Within DFT-PBEsol, Ta2NbN3 (P-6) ((0001) biaxial strain, ε = -1%) is found to have an atomic volume of 11 Å3/atom. Li4NCl (R-3m) was studied in WC, where its calculated direct band gap equals 1.904 eV. In the lab, Ba2NiWO6 (Fm-3m) shows an ordered moment of 2.3 μB (perovskite, for Ni, neutron diffraction). Within DFT-PBE, double perovskite Ba2NiWO6 is found to have a maximum local spin moment of 1.646 μ_B. TaN (P6_3mc) was studied in DFT-PBE (remark: doubtful), where its average Fermi velocity equals 3.100 10⁵ m/s. Ni2InSn (Fm-3m) (+2% biaxial strain in the (001) plane) was studied in DFT-PBE, where its calculated bandgap equals 0.0 eV. Within MACE-MPA-0 (machine-learned potential), Mg2SnGeO6 (Cm) ((100) biaxial strain, ε = -0.8%) is found to have a strain energy per atom of 0.873 meV per atom and a mean biaxial stress (tension positive) of -1.450 GPa. Within DFT (LDA), Hf3Mo3C2N4 (P3m1) is found to have a density of states within about 0.4 eV of the Fermi energy of 0.406 states/eV per atom. Within DFT-PBEsol, ZnTeO4 (F-43m) is found to have a polycrystalline longitudinal elastic wave velocity vl of 5.219 km/s, a vt (polycrystal) of 1.623 km/s and a θD from the mean sound velocity of 185.1 K.